Simulation summary

formula  symmetry  case  theory  result  lab value
high-pressure delta-V₂O₅  -  -  r2SCAN+U  bulk modulus 135 GPa  V2O5 (Pmmn): bulk modulus 50 GPa
Hf₃Ta₂Si₃  P6₃/mcm  -  r2SCAN meta-GGA  bulk modulus 174 GPa  -
HgZn₂(SH)S₂Cl  P2₁/m  -  HSE06+D3  computed minimum direct band gap 2.62 eV; bandgap calculated with spin–orbit coupling (SOC) 2.62 eV; crystallographic density Dx 4.72 g cm⁻³; decomposition energy (negative if stable) 34 meV atom⁻¹  -
AlP  P2/m  neutral Al vacancy, Al-rich  r2SCAN meta-GGA  formation energy 2.5 eV  -